DFT results

With DFT-r2SCAN, we obtain for a Ti_Ru^× center (next to 2 Al and 6 Ti) in Ti5Ru6Al in Immm, orthorhombic (pure-element reservoirs, 24-atom supercell) a formation energy of 2.18 eV.

With r²SCAN+D3(BJ), we obtain for a Vac_In^× center (site 2 of 2) in In4GaAlN6 in R3, rhombohedral (pure-element reservoirs, 24-atom supercell) a formation energy of 6.16 eV.

With optB86b-vdW, we obtain for a Vac_Se^× center in a sheet of Ni2SeS3 (pure-element reservoirs, 36-atom supercell) (remark: doubtful: it includes the strain energy of another functional's geometry) a formation energy of 0.42 eV.

Calculations on a Vac_Ti^× center (12-fold site) in HfTi3Cu2 in P4mm, tetragonal (pure-element reservoirs, 24-atom supercell) with r²SCAN+rVV10+SOC yield a formation energy of 3.12 eV.

Calculations on a S_Te^× center (next to 1 Ga and 2 In) in In2Ga2STe5 in Cm, monoclinic (pure-element reservoirs, 30-atom supercell) with DFT (LDA) (remark: doubtful: it includes the strain energy of another functional's geometry) yield a formation energy of -0.48 eV.

With MACE-MPA-0 (machine-learned potential), we obtain for a Vac_Al^× center (site 4 of 4) in Sc2GaAl5N8 in Cm, monoclinic (pure-element reservoirs, 64-atom supercell) a formation energy of 6.15 eV.

With vdW-DF, we obtain for a Vac_Sn^× center (site 1 of 2) in Ag12InSn3 in P4/mmm, tetragonal (pure-element reservoirs, 32-atom supercell) (remark: doubtful: it includes the strain energy of another functional's geometry) a formation energy of -0.16 eV.

Calculations on a Vac_Si^× center (site 2 of 2) in a sheet of SiAs2 (silicon diarsenide) (48-atom host supercell, As-rich regime) with DFT (LDA) (remark: doubtful: it includes the strain energy of another functional's geometry) yield a formation energy of 2.36 eV.

With DFT-r2SCAN, we obtain for a neutral Al vacancy (site 5 of 6) in Al6PAs3Sb2 in P3m1 (48-atom cell, from the pure elements) (remark: doubtful) a formation energy of 3.49 eV.

With optB88-vdW, we obtain for a Vac_Cd^× center (site 2 of 2) in Cd2Zn4S3Se3 in Pm, monoclinic (pure-element reservoirs, 24-atom supercell) (remark: doubtful: it includes the strain energy of another functional's geometry) a formation energy of 2.80 eV.

With PET-MAD-S 1.6 (machine-learned potential), we obtain for a Vac_La^× center in LaYZnAl in F-43m, cubic (pure-element reservoirs, 32-atom supercell) a formation energy of 2.57 eV.

With DFT-r2SCAN, we obtain for a Vac_Cd^× center (next to 3 Se and 1 Te) in Cd3ZnSe2Te2 in R3m, rhombohedral (pure-element reservoirs, 32-atom supercell) a formation energy of 3.40 eV.

Calculations on a H_i^× center in Ca3La2 in R-3m, rhombohedral (35-atom host supercell, Ca-rich regime) with TM (remark: doubtful: it includes the strain energy of another functional's geometry) yield a formation energy of -0.81 eV.

With r²SCAN+D3(BJ), we obtain for a N_i^× center in ScHf3N2 in P-3m1, trigonal (pure-element reservoirs, 36-atom supercell) a formation energy of -4.12 eV.

Calculations on a Vac_Ir^× center in Ru6IrAg in P4/mmm, tetragonal (pure-element reservoirs, 32-atom supercell) with DFT-HSE06 (remark: doubtful: it includes the strain energy of another functional's geometry) yield a formation energy of 4.46 eV.

Calculations on a Sr_i^× center in SrZr2Pt2 in I4/mmm, tetragonal (pure-element reservoirs, 25-atom supercell) with PET-MAD-S 1.6 (machine-learned potential) yield a formation energy of 3.17 eV.